Calculated properties

Formula & Symmetry & Functional & Remark & Formation enthalpy [eV per atom] & lab value \\
\hline
FeMn4Ge3 & P4/mmm & HSE06 hybrid DFT & doubtful & 0.06 & - \\
Nb2Mo & I4/mmm & optB88-vdW & doubtful: it includes the strain energy of another functional's geometry & -0.09 & - \\
Pt4Pd6LiZn & I4/mmm & DFT (PBEsol) & - & -0.20 & - \\
WB4 & P63/mmc & SCAN & doubtful: it includes the strain energy of another functional's geometry & -0.18 & - \\
MgNiGa & I4mm & r2SCAN meta-GGA & - & -0.27 & - \\
SrPbNb2O8 & C2/m & SevenNet-0 (machine-learned potential) & - & -2.23 & - \\
Rb2OsO2F4 & C2/m & SevenNet-l3i5 (machine-learned potential) & - & -2.06 & - \\
rhombohedral nickel trifluoride & R-3c & RPA@r2SCAN & - & -1.62 & - \\
RbZnI3 & Cmc2_1 & SevenNet-l3i5 (machine-learned potential) & - & -1.10 & - \\
Au3InSb2 & I4/mmm & DFT (PBEsol) & - & -0.09 & - \\
CdSiO3 (cadmium metasilicate) & R-3 & HSE06 hybrid DFT & - & -2.07 & CdSiO3 (monoclinic, P21/c): formation enthalpy = -1189 kJ/mol (298 K) \\
In2Ga3As4Sb & I-4m2 & optB88-vdW & doubtful: it includes the strain energy of another functional's geometry & -0.21 & - \\
InGa2BAs4 & Pm & r2SCAN meta-GGA & - & -0.16 & - \\
Ag5SnSb & P4/mmm & r2SCAN meta-GGA & - & 0.08 & - \\
YRhPtAu & Pmmm & DFT (PBEsol) & - & -0.76 & - \\
Pd3Au & I4/mmm & LAK & - & -0.08 & - \\